DFT results

Calculations on a neutral vacancy on the Al sublattice in ordered In₁.₅Al₀.₅O₃ (R3, #146) (40-atom cell) with DFT-LDA yield a net spin magnetisation per cell of 3 μ_B and a largest local magnetic moment (spin contribution) of 0.322 μ_B.
Calculations on a neutral Co-on-Al antisite (next to 6 Al and 4 Co) in HfCo₄Al₈ (C2/m, #12) (26-atom cell) with DFT (PBEsol) yield a mean radial displacement of the defect's first coordination shell (positive outward) of -0.067 angstrom and a maximum atomic displacement in the host lattice of 0.196 angstrom.
With DFT (PBEsol), we obtain for the (001) face of LiAg₂ (P2/m, #10) (6.9 Å film) a mean density of states in a window of roughly ±0.2 eV centred on EF of 0.336 states/eV per atom.
With PET-OMat-S (machine-learned potential), we obtain for In substituting for Sr in cubic SrF2 (Fm-3m) (1 in 8) a ΔE_sub of 5.98 eV.
With MACE-MPA-0 (machine-learned potential), we obtain for the (110) face of Sc₂InGaN₄ (P4/mmm, #123) (9.0 Å film) a surface energy per unit area of 0.93 J/m^2.
Calculations on a neutral vacancy on the Si sublattice in MnP-type PdSi (Pnma, #62) (32-atom cell) with r2SCAN meta-GGA yield a mean density of states in a window of roughly ±0.4 eV centred on EF of 0.241 states/eV per atom.
Calculations on a neutral Ti vacancy (site 1 of 2) in Ti2Si3C5 (R3m) (40-atom cell) with DFT (PBEsol) yield a mean radial displacement of the defect's first coordination shell (positive outward) of 0.080 angstrom and a maximum atomic displacement in the host lattice of 0.183 angstrom.
Calculations on the (112̄0) face of Sn₂GeSeTe₂ (P3m1, #156) (4.3 Å film) with DFT (PBEsol) yield an electron affinity (EA) of 3.81 eV.
Calculations on the (10-10) surface of PdTe2 (P-3m1) (17.5 Å film) with r²SCAN+rVV10 yield an E_vac − EF of 4.90 eV.
With DFT (PBEsol), we obtain for a neutral Si vacancy (site 2 of 4) in Si2CGe (P3m1) (32-atom cell, from the pure elements) a ΔEf of 0.34 eV.
With r2SCAN meta-GGA, we obtain for a B dopant on a C site in Nb₂CP MAX phase (1 in 8) an a-axis length of 3.311 angstrom, a c lattice constant of 11.54 angstrom, a mean dopant–neighbour distance over the 6 closest atoms of 2.267 angstrom and a ΔV/V (per-atom volumes) of 0.401 %.
Calculations on NiRhCuAl (Pmm2, #25) with r2SCAN meta-GGA (remark: doubtful: it includes the strain energy of another functional's geometry) yield an enthalpy of mixing ΔH_mix from the Pmm2 end members Ni₂CuAl and Rh₂CuAl of 34.16 meV/atom.
Calculations on a Cl dopant on an O site (next to 1 Fe and 1 Nb) in Ba₂FeNbO₆ (P4/mmm, #123) (16.7% Cl) with DFT (PBEsol) (remark: not the ground state) yield a mean density of states in a window of roughly ±0.4 eV centred on EF of 0.252 states/eV per atom, an electron spin polarization in an energy window around EF of -57.97 %, a net spin magnetisation per cell of 3.397 μ_B and a largest local magnetic moment (spin contribution) of 3.085 μ_B.
Calculations on Au substituting for Ni (site 1 of 4) in Co2Ni2SiGe (Pm) (25% Au) with DFT (PBE) yield a mean density of states in a window of roughly ±0.4 eV centred on EF of 0.736 states/eV per atom, an electron spin polarization in an energy window around EF of -10.03 %, a net spin magnetisation per cell of 0.629 μ_B and a largest local magnetic moment (spin contribution) of 0.229 μ_B.
Calculations on a Sb dopant on a Se site (next to 3 Mo) in TaMoS₂Se₂ (P3m1, #156) (1 in 8) with PBE+D3(BJ) yield an a-axis length of 3.302 angstrom, a c lattice constant of 12.28 angstrom, a mean dopant–neighbour distance over the 3 closest atoms of 2.762 angstrom and a ΔV/V (per-atom volumes) of 0.195 %.
With DFT (PBEsol), we obtain for the (100) surface of gamma-TiCu (P4/nmm) (7.7 Å film) an E_vac − EF of 3.63 eV.
With DFT (PBE), we obtain for Ge substituting for P in Al2NP (R3m) (25% Ge) an a-axis length of 3.428 angstrom, a c lattice constant of 18.05 angstrom, a mean dopant–neighbour distance over the 4 closest atoms of 2.384 angstrom and a ΔV/V (per-atom volumes) of 0.183 %.
With rVV10, we obtain for a sheet of mackinawite (FeS) (P4/nmm) (5 layers) (remark: doubtful) an E_vac − EF of 4.96 eV.
Calculations on VAl (P4/mmm, #123) with r2SCAN meta-GGA yield a mean density of states in a window of roughly ±0.4 eV centred on EF of 0.673 states/eV per atom.
With DFT (PBEsol), we obtain for LaAc₃ (Pm3̄m, #221) a theoretical band-gap energy of 0.00 eV.
With DFT (PBE), we obtain for the (112̄0) face of Ca₃SSe₂ (P6̄m2, #187) (8.2 Å film) a mean nearest-neighbor separation of 2.794 angstrom, a distance between the top and bottom atomic planes of the slab of 6.300 angstrom and a closest atom–atom distance of 2.709 angstrom.
Calculations on a nanosheet of BiSbSe₃ with DFT (PBE) yield an E_f of -0.32 eV atom⁻¹.
With DFT-LDA, we obtain for the (010) surface of GaAl2P3 (Imm2) (17.5 Å film) an electron affinity (EA) of 4.65 eV.
Calculations on a nanosheet of 6H-PbI₂ (3 layers) with PBE+D3(BJ) yield a mean nearest-neighbor separation of 3.241 angstrom, a vertical height h between the lowest and highest atoms of 17.81 angstrom and a mean layer spacing of 7.006 angstrom.
With PBE+D3(BJ), we obtain for a sheet of Janus SnSSe (P3m1) (5 layers) a mean nearest-neighbor separation of 2.642 angstrom, a vertical height h between the lowest and highest atoms of 26.79 angstrom and a mean layer spacing of 5.928 angstrom.
Calculations on B2 CoAl with DFT (PBEsol) yield a mean density of states in a window of roughly ±0.2 eV centred on EF of 0.373 states/eV per atom.
Calculations on a nanosheet of rhombohedral MoS₂ (4 layers) with DFT (PBEsol) yield an effective mass of electrons of 0.70 m₀.
Calculations on the (010) face of γ-TeO₂ (P2₁2₁2₁, #19) (10.2 Å film) with DFT (PBE) yield a theoretical band-gap energy of 2.91 eV. Measurements on bulk TeO2 (α, P41212) find an optical gap of 3.75 eV.
With vdW-DF-cx, we obtain for Ca2SiCO6 (R32) a theoretical largest energy gap near the Fermi level of 3.869 eV and a theoretical ε(lowest unoccupied) − ε(highest occupied) of 3.869 eV.
With PET-OMat-S (machine-learned potential), we obtain for InAlPSb (P3m1, #156) a C44 of 19.67 GPa.
With r2SCAN meta-GGA, we obtain for HfTaNb₄N₆ (Pm, #6) a mean density of states in a window of roughly ±0.4 eV centred on EF of 0.272 states/eV per atom.
Calculations on Li₂TaNbO₆ (R3, #146) with DFT (PBE) yield a total (electronic + ionic) dielectric constant of 41.1.